DFT results

| crystal | space group | case | functional | result |
|---|---|---|---|---|
| Zn5SeS4 | I-4m2 | - | an independent-particle absorption spectrum (r²SCAN, shifted to HSE06's gap) | calculated height of the onset of absorption above the band gap 0.05 eV; birefringence at 589 nm 0.001; refractive index at 589 nm 2.42 |
| Zn$_2$Te$_3$O$_8$ | C2/c, #15 | gap: HSE06, wavelength: 589, thickness: 500 | an independent-particle absorption spectrum (r²SCAN, shifted to HSE06's gap) | calculated height of the onset of absorption above the band gap 0.00 eV; refractive index at 589 nm 2.07; birefringence at 589 nm 0.155 |
| CaTi2SnO6 | Pmn21 | gap: G0W0, wavelength: 633, thickness: 500 | an independent-particle absorption spectrum (r²SCAN, shifted to G0W0's gap) | calculated height of the onset of absorption above the band gap 0.54 eV; refractive index at 633 nm 2.41; birefringence at 633 nm 0.155 |
| MgP$_2$ | Pna2$_1$, #33 | gap: HSE06, wavelength: 589, thickness: 500 | an independent-particle absorption spectrum (r²SCAN, shifted to HSE06's gap) | calculated height of the onset of absorption above the band gap 0.28 eV; refractive index at 589 nm 2.88; birefringence at 589 nm 0.297 |
| VIn$_3$O$_6$ | Ia$\bar{3}$, #206 | gap: own, wavelength: 589, thickness: 50 | r²SCAN+U | calculated height of the onset of absorption above the band gap 1.50 eV; calculated Kane energy of the transition across the least direct gap 0.00 eV; refractive index at 589 nm 2.24; birefringence at 589 nm 0.000 |
| RuCs$_2$O$_4$ | Pnma, #62 | gap: HSE06, wavelength: 589, thickness: 200 | an independent-particle absorption spectrum (r²SCAN, shifted to HSE06's gap) | calculated height of the onset of absorption above the band gap 0.02 eV; refractive index at 589 nm 1.91; birefringence at 589 nm 0.034 |
| AlGeO3 | P-31m | gap: HSE06, wavelength: 171, thickness: 500 | an independent-particle absorption spectrum (r²SCAN, shifted to HSE06's gap) | calculated height of the onset of absorption above the band gap 0.03 eV; refractive index at 171 nm 2.23; birefringence at 171 nm 0.725 |
| Be$_2$CaN$_2$ | I4/mcm, #140 | gap: HSE06, wavelength: 589, thickness: 500 | an independent-particle absorption spectrum (r²SCAN, shifted to HSE06's gap) | calculated height of the onset of absorption above the band gap 0.82 eV; refractive index at 589 nm 2.18; birefringence at 589 nm 0.079 |